* amorphous InGaZnO₄, Ga atom (bonded to 4 O; 2.95 Å from the defect) at an O vacancy (charge 0; the missing O was bonded to 3 In and 1 Zn; nearest metals In at 1.3 Å, In at 2.1 Å, Zn at 2.2 Å, In at 2.9 Å and Ga at 3.0 Å): LAK on r2SCAN geometries (remark: such values missed their lab check; a learned potential made the glass) ⁷¹Ga C_Q -13.8 MHz